DFT results

Ni2In2O7 (Fd-3m, no. 227), temperature: 900, bands: hse06, carriers: electrons, doping: 19 | AMSET without the carriers' screening of phonons (r2SCAN's bands fitted to HSE06's, with spin-orbit coupling) | μ_n at 900 K from AMSET: 1 cm² V⁻¹ s⁻¹ | electron drift mobility along the second-best axis at T = 900 K from AMSET: 1 cm² V⁻¹ s⁻¹ | fraction of electron scattering due to polar phonons in the pure crystal at 900 K: 91 % | inverse electron lifetime due to polar phonons in the impurity-free crystal at 900 K: 300.5 per ps | μ_n from AMSET at 900 K and 10¹⁹ electrons/cm³: 1 cm² V⁻¹ s⁻¹ | n-type electrical conductivity from AMSET at a carrier density of 10¹⁹ cm⁻³ and T = 900 K: 2 S/cm
ScInO3 (R-3, no. 148) | AMSET without the carriers' screening of phonons (r2SCAN's bands fitted to HSE06's, with spin-orbit coupling) | μ_n at 900 K from AMSET: 9 cm² V⁻¹ s⁻¹ | (S²σ)_max (n-type, T = 900 K, AMSET): 2.3 μW/(cm K²) | S (AMSET, n_e = 10¹⁹ cm⁻³, T = 900 K): -308 μV K⁻¹ | peak n-type ZT at 900 K with an assumed lattice thermal conductivity: 0.18 | electron drift mobility along the second-best axis at T = 900 K from AMSET: 9 cm² V⁻¹ s⁻¹ | inverse electron lifetime due to polar phonons in the impurity-free crystal at 900 K: 374.5 per ps
Zn3Sb2Se6 (I-43m, no. 217), temperature: 900, bands: hse06, carriers: electrons, doping: 19 | AMSET without the carriers' screening of phonons (r2SCAN's bands fitted to HSE06's, with spin-orbit coupling) | μ_n at 900 K from AMSET: 5 cm² V⁻¹ s⁻¹ | electron drift mobility along the second-best axis at T = 900 K from AMSET: 5 cm² V⁻¹ s⁻¹ | fraction of electron scattering due to polar phonons in the pure crystal at 900 K: 97 % | inverse electron lifetime due to polar phonons in the impurity-free crystal at 900 K: 282.2 per ps | μ_n from AMSET at 900 K and 10¹⁹ electrons/cm³: 4 cm² V⁻¹ s⁻¹ | n-type electrical conductivity from AMSET at a carrier density of 10¹⁹ cm⁻³ and T = 900 K: 6 S/cm
Sr2BiI (R-3m, no. 166), temperature: 900, bands: hse06, carriers: electrons, doping: 19 | AMSET without the carriers' screening of phonons (r2SCAN's bands fitted to HSE06's, with spin-orbit coupling) | μ_n at 900 K from AMSET: 12 cm² V⁻¹ s⁻¹ | electron drift mobility along the second-best axis at T = 900 K from AMSET: 12 cm² V⁻¹ s⁻¹ | fraction of electron scattering due to polar phonons in the pure crystal at 900 K: 96 % | inverse electron lifetime due to polar phonons in the impurity-free crystal at 900 K: 358.3 per ps | μ_n from AMSET at 900 K and 10¹⁹ electrons/cm³: 11 cm² V⁻¹ s⁻¹ | n-type electrical conductivity from AMSET at a carrier density of 10¹⁹ cm⁻³ and T = 900 K: 18 S/cm
ZrSn2Se4 (C2/m) | AMSET without the carriers' screening of phonons (r2SCAN's bands fitted to HSE06's, with spin-orbit coupling) | μ_n at 900 K from AMSET: 5 cm² V⁻¹ s⁻¹ | (S²σ)_max (n-type, T = 900 K, AMSET): 8.9 μW/(cm K²) | S (AMSET, n_e = 10¹⁹ cm⁻³, T = 900 K): -482 μV K⁻¹ | peak n-type ZT at 900 K with an assumed lattice thermal conductivity: 0.60 | electron drift mobility along the second-best axis at T = 900 K from AMSET: 0.0 cm² V⁻¹ s⁻¹ | inverse electron lifetime due to polar phonons in the impurity-free crystal at 900 K: 502.2 per ps
Zn2Mo3O8 (P63mc, no. 186) | AMSET without the carriers' screening of phonons (r2SCAN's bands fitted to HSE06's, with spin-orbit coupling) | μ_n at 900 K from AMSET: 0.0 cm² V⁻¹ s⁻¹ | (S²σ)_max (n-type, T = 900 K, AMSET): 1.2 μW/(cm K²) | S (AMSET, n_e = 10¹⁹ cm⁻³, T = 900 K): -641 μV K⁻¹ | peak n-type ZT at 900 K with an assumed lattice thermal conductivity: 0.11 | electron drift mobility along the second-best axis at T = 900 K from AMSET: 0.0 cm² V⁻¹ s⁻¹ | inverse electron lifetime due to polar phonons in the impurity-free crystal at 900 K: 675.3 per ps
NaCu3TiSe4 (P-43m), temperature: 900, bands: hse06, carriers: electrons, doping: 19 | AMSET without the carriers' screening of phonons (r2SCAN's bands fitted to HSE06's, with spin-orbit coupling) | μ_n at 900 K from AMSET: 3 cm² V⁻¹ s⁻¹ | electron drift mobility along the second-best axis at T = 900 K from AMSET: 3 cm² V⁻¹ s⁻¹ | fraction of electron scattering due to polar phonons in the pure crystal at 900 K: 79 % | inverse electron lifetime due to polar phonons in the impurity-free crystal at 900 K: 170.2 per ps | μ_n from AMSET at 900 K and 10¹⁹ electrons/cm³: 2 cm² V⁻¹ s⁻¹ | n-type electrical conductivity from AMSET at a carrier density of 10¹⁹ cm⁻³ and T = 900 K: 4 S/cm
Cs2ZnO2 (Ibam, no. 72), temperature: 900, bands: hse06, carriers: electrons, doping: 19 | AMSET without the carriers' screening of phonons (r2SCAN's bands fitted to HSE06's, with spin-orbit coupling) | μ_n at 900 K from AMSET: 6 cm² V⁻¹ s⁻¹ | electron drift mobility along the second-best axis at T = 900 K from AMSET: 6 cm² V⁻¹ s⁻¹ | fraction of electron scattering due to polar phonons in the pure crystal at 900 K: 93 % | inverse electron lifetime due to polar phonons in the impurity-free crystal at 900 K: 769.5 per ps | μ_n from AMSET at 900 K and 10¹⁹ electrons/cm³: 5 cm² V⁻¹ s⁻¹ | n-type electrical conductivity from AMSET at a carrier density of 10¹⁹ cm⁻³ and T = 900 K: 9 S/cm
β′-MoO3, temperature: 900, bands: hse06, carriers: electrons, doping: 19 | AMSET without the carriers' screening of phonons (r2SCAN's bands fitted to HSE06's, with spin-orbit coupling) | μ_n at 900 K from AMSET: 4 cm² V⁻¹ s⁻¹ | electron drift mobility along the second-best axis at T = 900 K from AMSET: 5 cm² V⁻¹ s⁻¹ | fraction of electron scattering due to polar phonons in the pure crystal at 900 K: 92 % | inverse electron lifetime due to polar phonons in the impurity-free crystal at 900 K: 486.1 per ps | μ_n from AMSET at 900 K and 10¹⁹ electrons/cm³: 4 cm² V⁻¹ s⁻¹ | n-type electrical conductivity from AMSET at a carrier density of 10¹⁹ cm⁻³ and T = 900 K: 7 S/cm
PbSn3Se4 (P21/m, no. 11) | AMSET without the carriers' screening of phonons (r2SCAN's bands fitted to HSE06's, with spin-orbit coupling) | μ_n at 900 K from AMSET: 15 cm² V⁻¹ s⁻¹ | (S²σ)_max (n-type, T = 900 K, AMSET): 22.0 μW/(cm K²) | S (AMSET, n_e = 10¹⁹ cm⁻³, T = 900 K): -445 μV K⁻¹ | peak n-type ZT at 900 K with an assumed lattice thermal conductivity: 1.01 | electron drift mobility along the second-best axis at T = 900 K from AMSET: 14 cm² V⁻¹ s⁻¹ | inverse electron lifetime due to polar phonons in the impurity-free crystal at 900 K: 198.6 per ps
sulvanite Cu3NbTe4 (P-43m, no. 215), temperature: 900, bands: hse06, carriers: electrons, doping: 19 | AMSET without the carriers' screening of phonons (r2SCAN's bands fitted to HSE06's, with spin-orbit coupling) | μ_n at 900 K from AMSET: 26 cm² V⁻¹ s⁻¹ | electron drift mobility along the second-best axis at T = 900 K from AMSET: 26 cm² V⁻¹ s⁻¹ | fraction of electron scattering due to polar phonons in the pure crystal at 900 K: 77 % | inverse electron lifetime due to polar phonons in the impurity-free crystal at 900 K: 35.6 per ps | μ_n from AMSET at 900 K and 10¹⁹ electrons/cm³: 18 cm² V⁻¹ s⁻¹ | n-type electrical conductivity from AMSET at a carrier density of 10¹⁹ cm⁻³ and T = 900 K: 28 S/cm
CuInHfS3 (Cmcm, no. 63), temperature: 900, bands: hse06, carriers: electrons, doping: 19 | AMSET without the carriers' screening of phonons (r2SCAN's bands fitted to HSE06's, with spin-orbit coupling) | μ_n at 900 K from AMSET: 4 cm² V⁻¹ s⁻¹ | electron drift mobility along the second-best axis at T = 900 K from AMSET: 1 cm² V⁻¹ s⁻¹ | fraction of electron scattering due to polar phonons in the pure crystal at 900 K: 96 % | inverse electron lifetime due to polar phonons in the impurity-free crystal at 900 K: 605.8 per ps | μ_n from AMSET at 900 K and 10¹⁹ electrons/cm³: 4 cm² V⁻¹ s⁻¹ | n-type electrical conductivity from AMSET at a carrier density of 10¹⁹ cm⁻³ and T = 900 K: 6 S/cm
PbCuScS3 (Cmcm, no. 63), temperature: 900, bands: hse06, carriers: electrons, doping: 19 | AMSET without the carriers' screening of phonons (r2SCAN's bands fitted to HSE06's, with spin-orbit coupling) | μ_n at 900 K from AMSET: 2 cm² V⁻¹ s⁻¹ | electron drift mobility along the second-best axis at T = 900 K from AMSET: 2 cm² V⁻¹ s⁻¹ | fraction of electron scattering due to polar phonons in the pure crystal at 900 K: 97 % | inverse electron lifetime due to polar phonons in the impurity-free crystal at 900 K: 668.3 per ps | μ_n from AMSET at 900 K and 10¹⁹ electrons/cm³: 2 cm² V⁻¹ s⁻¹ | n-type electrical conductivity from AMSET at a carrier density of 10¹⁹ cm⁻³ and T = 900 K: 3 S/cm
Cu2WSe4 (I-42m), temperature: 900, bands: hse06, carriers: electrons, doping: 19 | AMSET without the carriers' screening of phonons (r2SCAN's bands fitted to HSE06's, with spin-orbit coupling) | μ_n at 900 K from AMSET: 4 cm² V⁻¹ s⁻¹ | electron drift mobility along the second-best axis at T = 900 K from AMSET: 5 cm² V⁻¹ s⁻¹ | fraction of electron scattering due to polar phonons in the pure crystal at 900 K: 69 % | inverse electron lifetime due to polar phonons in the impurity-free crystal at 900 K: 73.3 per ps | μ_n from AMSET at 900 K and 10¹⁹ electrons/cm³: 2 cm² V⁻¹ s⁻¹ | n-type electrical conductivity from AMSET at a carrier density of 10¹⁹ cm⁻³ and T = 900 K: 4 S/cm
Pb2UO2(PO4)2 (P-1) | AMSET without the carriers' screening of phonons (r2SCAN's bands fitted to HSE06's, with spin-orbit coupling) | μ_n at 900 K from AMSET: 0.0 cm² V⁻¹ s⁻¹ | (S²σ)_max (n-type, T = 900 K, AMSET): 0.0 μW/(cm K²) | S (AMSET, n_e = 10¹⁹ cm⁻³, T = 900 K): -641 μV K⁻¹ | peak n-type ZT at 900 K with an assumed lattice thermal conductivity: 0.00 | electron drift mobility along the second-best axis at T = 900 K from AMSET: 0.0 cm² V⁻¹ s⁻¹ | inverse electron lifetime due to polar phonons in the impurity-free crystal at 900 K: 1742.3 per ps
LaOS (Cmce) | AMSET without the carriers' screening of phonons (r2SCAN's bands fitted to HSE06's, with spin-orbit coupling) | μ_n at 900 K from AMSET: 3 cm² V⁻¹ s⁻¹ | (S²σ)_max (n-type, T = 900 K, AMSET): 16.6 μW/(cm K²) | S (AMSET, n_e = 10¹⁹ cm⁻³, T = 900 K): -589 μV K⁻¹ | peak n-type ZT at 900 K with an assumed lattice thermal conductivity: 0.99 | electron drift mobility along the second-best axis at T = 900 K from AMSET: 4 cm² V⁻¹ s⁻¹ | inverse electron lifetime due to polar phonons in the impurity-free crystal at 900 K: 716.8 per ps
Cs2VSbO6 (Pnma), temperature: 900, bands: hse06, carriers: electrons, doping: 19 | AMSET without the carriers' screening of phonons (r2SCAN's bands fitted to HSE06's, with spin-orbit coupling) | μ_n at 900 K from AMSET: 1 cm² V⁻¹ s⁻¹ | electron drift mobility along the second-best axis at T = 900 K from AMSET: 0.0 cm² V⁻¹ s⁻¹ | fraction of electron scattering due to polar phonons in the pure crystal at 900 K: 93 % | inverse electron lifetime due to polar phonons in the impurity-free crystal at 900 K: 1668.6 per ps | μ_n from AMSET at 900 K and 10¹⁹ electrons/cm³: 1 cm² V⁻¹ s⁻¹ | n-type electrical conductivity from AMSET at a carrier density of 10¹⁹ cm⁻³ and T = 900 K: 1 S/cm
Cs4CdGa12Sb6P4 (I-43m, no. 217), temperature: 900, bands: hse06, carriers: electrons, doping: 19 | AMSET without the carriers' screening of phonons (r2SCAN's bands fitted to HSE06's, with spin-orbit coupling) | μ_n at 900 K from AMSET: 125 cm² V⁻¹ s⁻¹ | electron drift mobility along the second-best axis at T = 900 K from AMSET: 125 cm² V⁻¹ s⁻¹ | fraction of electron scattering due to polar phonons in the pure crystal at 900 K: 91 % | inverse electron lifetime due to polar phonons in the impurity-free crystal at 900 K: 38.7 per ps | μ_n from AMSET at 900 K and 10¹⁹ electrons/cm³: 95 cm² V⁻¹ s⁻¹ | n-type electrical conductivity from AMSET at a carrier density of 10¹⁹ cm⁻³ and T = 900 K: 153 S/cm